Mg3OSe2 (Immm) by MS0 -> enthalpy of formation -1.58 eV atom⁻¹
La3Mg3Pd2Ru (P-62m) by DFT (PBEsol) -> enthalpy of formation -0.45 eV atom⁻¹
O6SnY2Zn (C2/m) by hybrid DFT (HSE06) -> enthalpy of formation -2.63 eV atom⁻¹
Rb2I3BrF2 (Cmcm), Amm2 order with 50% unlike pairs by PET-MAD-S 1.6+D3(BJ) (machine-learned potential) -> enthalpy of formation -1.67 eV atom⁻¹
Al2O6Te (P-31m) by hybrid DFT (HSE06) -> enthalpy of formation -2.19 eV atom⁻¹
Co4Fe4Mn (I4/mmm) by DFT (PBEsol) (remark: doubtful) -> enthalpy of formation 0.04 eV atom⁻¹
AlAsSSi (P3m1) by optB88-vdW (remark: doubtful: it includes the strain energy of another functional's geometry) -> enthalpy of formation -0.62 eV atom⁻¹
CsSrSb (P63/mmc) by PBEsol+D3 -> enthalpy of formation -0.78 eV atom⁻¹
Zr2IrCo3 (R-3m) by RPA@r2SCAN -> enthalpy of formation -0.44 eV atom⁻¹
CoCuP (F-43m) by r2SCAN+rVV10 (remark: doubtful: it includes the strain energy of another functional's geometry) -> enthalpy of formation -0.17 eV atom⁻¹
Ir2Tl5 (C2/c) by PET-OMat-S (machine-learned potential) -> enthalpy of formation 0.27 eV atom⁻¹
AsCaO6Sb (P312) by MACE-MPA-0 (machine-learned potential) -> enthalpy of formation -2.00 eV atom⁻¹
InAlPSb (Pmc21) by DFT (r2SCAN) -> enthalpy of formation -0.33 eV atom⁻¹
BaCoBi2 (Cmcm) by DFT (r2SCAN) (remark: doubtful: it includes the strain energy of another functional's geometry) -> enthalpy of formation -0.35 eV atom⁻¹
Al4Ga3InN2P6 (Cm) by optB88-vdW (remark: doubtful: it includes the strain energy of another functional's geometry) -> enthalpy of formation -0.41 eV atom⁻¹
Al5CoPdSr (Imm2) by DFT (PBEsol) -> enthalpy of formation -0.51 eV atom⁻¹
Fe3Co3Ni (Fmm2) by DFT (r2SCAN) -> enthalpy of formation -0.07 eV atom⁻¹
FeO4Rb3 (I4/mmm) by hybrid DFT (HSE06) -> enthalpy of formation -1.18 eV atom⁻¹
B2NbV (P-1) by DFT (r2SCAN) -> enthalpy of formation -0.82 eV atom⁻¹
Al3Hf3PdRh2 (P-62m) by PET-OMat-S (machine-learned potential) -> enthalpy of formation -0.82 eV atom⁻¹
Fe2GaPd8 (C2/m) by DFT (r2SCAN) (remark: doubtful: it includes the strain energy of another functional's geometry) -> enthalpy of formation -0.26 eV atom⁻¹
Ir5Ni4 (I4/mmm) by SevenNet-l3i5 (machine-learned potential) -> enthalpy of formation 0.03 eV atom⁻¹
CuFePdPt (F-43m) by hybrid DFT (HSE06) (remark: doubtful: it includes the strain energy of another functional's geometry) -> enthalpy of formation -0.38 eV atom⁻¹
BeCdGeP4Sn (I-4) by DFT (r2SCAN) -> enthalpy of formation -0.18 eV atom⁻¹